DFT results

reaction MoO2(acac)2(g) → Mo(s) + 2 C2H2(g) + 6 CO(g) + 5 H2(g), acac: acetylacetonate
functional: CCSD(T) with measured sublimation enthalpies
change in enthalpy on reaction, ΔH, at 298 K: 10.32 eV

amorphous SiO₂ with a surface OH density of 4.1 nm⁻², Al atom (bonded to O and 2 C, and to O of the surface) of intact adsorbed AlMe2(OiPr), coverage = 0.69/nm2
functional: r2SCAN+rVV10
remark: one small patch, and a learned potential made the glass; the surface is metastable, as it has a lower form; at best metastable, as a reacted form is lower
length of the Al–O bond: 1.89 Å
length of the Al–C bond: 1.95 Å
aluminum–oxygen bond distance to the surface: 1.82 Å
height h above the top non-H atom of the adsorbate-free slab: 0.7 Å

hydroxylated monoclinic HfO2(-111), with 2.3 terminal OH and 2.3 bridging OH per nm², O atom (bonded to H and P; donating an H bond to O; O-P 1.56 Å) of intact adsorbed BuPO3H2, coverage 0.76 per nm²
functional: PBEsol ΔSCF on r2SCAN+rVV10 geometries
remark: not checked against measurements; at best metastable, as a reacted form is lower
core-level O 1s binding-energy shift (relative to O bonded to H and P in gaseous BuPO3H2): -1.66 eV

a-InGaZnO₄ (low density, 5.53 g/cc), Zn atom (bonded to 4 O; 3.40 Å from the defect) at an O vacancy holding one H (charge -1; as H on metal; the missing O was bonded to 2 In, 1 Ga and 1 Zn; nearest metals Zn at 1.6 Å, In at 2.0 Å, In at 2.7 Å, Ga at 3.3 Å and Zn at 3.4 Å)
functional: r²SCAN
remark: such values missed their lab check; a learned potential made the glass; metals trap two of the electrons, and in HSE06 such forms are almost never as stable as charge +1; includes a lasting rearrangement of the glass
QCC C_Q for Zn-67: 10.7 MHz
asymmetry parameter η of the electric field gradient tensor: 0.76

cubic elemental silicon (Fd3̄m, No. 227), boron on a silicon site at a coherent twin boundary (CTB) on (111), q = 0, with its own carrier (heavy-doping limit), referenced to the same site in the bulk
functional: HSE06 on r2SCAN geometries (VASP)
remark: not checked against measurements; the cell has little or no gap
site energy ΔE in a hexagonal (ABA) stacking environment, 1.2 Å from the central plane of the planar defect: 0.010 eV
site energy ΔE in a cubic (ABC) stacking environment, 2.0 Å from the central plane of the planar defect: -0.017 eV
site energy ΔE in a cubic (ABC) stacking environment, 4.3 Å from the central plane of the planar defect: -0.014 eV

Ru(0001) surface with a 1/4 ML p(2×2) oxygen adlayer in hcp hollow sites, As atom (bonded to 3 H, and to Ru of the surface) of intact adsorbed AsH3, coverage = 0.99/nm2
functional: RPBE ΔSCF on r2SCAN+rVV10 geometries
remark: not checked against measurements; at best metastable, as a reacted form is lower
EB(As 3d5/2) + Φ(adsorbate-free surface) − EB(As 3d5/2 of As bonded to 3 H in gas-phase AsH₃): -1.53 eV

gaseous dicarbonyl(cyclopentadienyl)(ethyl)ruthenium (RuCpEt(CO)2), C atom (bonded to 3 H and C), molecule in vacuo
functional: r2SCAN ΔSCF on r2SCAN+rVV10 geometries
remark: its lab check passed, but lacked some of these elements
vacuum-referenced C 1s core-level binding energy calibrated against one experimental peak: 290.13 eV
C 1s BE shift from C with 4 bonded H neighbors in CH₄ vapor: -0.71 eV
initial-state term of ΔEB(C 1s) relative to C attached to 4 H in CH₄ gas: 0.19 eV
final-state effect on the C 1s core-electron binding energy shift from C bonded to 4 H in gaseous CH₄: -0.90 eV

reaction Ni(dmap)2(g) + SiHCl3(g) + H2(g) → NiSi(s) + CH3N(CH3)CH2C(CH3)O(g) + CH3CHCH2(g) + CH3NCH2(g) + 3 HCl(g) + H2O(g), dmap: 1-dimethylamino-2-propoxide
functional: rev-vdW-DF2
remark: this method missed its lab check, putting depositions too far uphill
electronic reaction energy ΔEr: 2.75 eV
ΔrG at 200 °C, pi = 1 bar for every gas: -1.07 eV
ΔrG at 300 °C, pi = 1 bar for every gas: -1.79 eV
ΔrG at 400 °C, pi = 1 bar for every gas: -2.52 eV